DFT results

- gas-phase protolysis MoH2Cp2 + HBr → MoHCp2Br + H2: ωB97X-D3(BJ) interatomic distance R(Mo-Br) of the newly created bond in the first product 2.60 Å, Mayer bond order of the first product's new molybdenum–bromine bond 0.81, Hirshfeld partial charge on the Mo atom of the first product 0.42 e, d(H–H) of the new bond in the second product 0.76 Å, Mayer bond order (MBO) of the H–H bond formed in the second product 1.00